First-principles data

double perovskite Sr2FeIrO6 (P2_1/c)
functional: HSE
calculated band gap: 0.00 eV

Sr3Mn2PuO9 (P-3m1)
functional: r²SCAN+U
nearest neighbours (Mn–O): 1.88 Å
nearest neighbours (Pu–O): 2.15 Å
nearest neighbours (Sr–O): 2.62 Å

MnNi3 (R-3m)
functional: r²SCAN
mean Bader charge (Mn): 0.68 e
mean Bader charge (Ni): -0.23 e

FeCuSn4 (I4/mcm)
functional: r²SCAN
net magnetic moment: 0.00 μB/atom